Formula  Case  Functional  Remark  Result
a free-standing (110) film of 8 cation layers cut from monoclinic (P21/c) HfO2  with 1 × (3 O replaced by 2 N) on each face per 38 Å² cell  r2SCAN+rVV10  not checked against measurements  interlayer spacing between cation layers 1 and 2 (numbered from the surface, averaged over both faces) 1.351 angstrom; interlayer spacing between cation layers 2 and 3 (numbered from the surface, averaged over both faces) 2.131 angstrom; interlayer spacing between cation layers 3 and 4 (numbered from the surface, averaged over both faces) 1.483 angstrom; interlayer spacing between cation layers 4 and 5 (numbered from the surface, averaged over both faces) 2.132 angstrom
free-standing (111) slab of polar orthorhombic (Pca21) ZrO2 with 5 cation layers  1 by 2 cell, polar axis c, positive face gains 1 F⁻ and negative face has as many O swapped out for F per 92 Å² cell  r2SCAN+rVV10  not checked against measurements  cation-plane spacing d(1–2), numbered inwards from the face at the positive end of the polarisation 2.973 angstrom; cation-plane spacing d(2–3), numbered inwards from the face at the positive end of the polarisation 2.971 angstrom; cation-plane spacing d(3–4), numbered inwards from the face at the positive end of the polarisation 2.975 angstrom; cation-plane spacing d(4–5), numbered inwards from the face at the positive end of the polarisation 2.960 angstrom
slab model of the monoclinic Hf0.5Zr0.5O2 (001) surface (P21/c, free-standing, 8 cation layers)  layered Hf/Zr ordering, 2 adsorbed H2O per face, 27 Å² surface cell  r2SCAN+rVV10  not checked against measurements; sensitive to the arrangement of H  cation interlayer distance d_1,2, counted from the higher-vacuum-level face 2.628 angstrom; cation interlayer distance d_2,3, counted from the higher-vacuum-level face 2.603 angstrom; cation interlayer distance d_3,4, counted from the higher-vacuum-level face 2.603 angstrom; cation interlayer distance d_4,5, counted from the higher-vacuum-level face 2.600 angstrom; cation interlayer distance d_5,6, counted from the higher-vacuum-level face 2.602 angstrom; cation interlayer distance d_6,7, counted from the higher-vacuum-level face 2.602 angstrom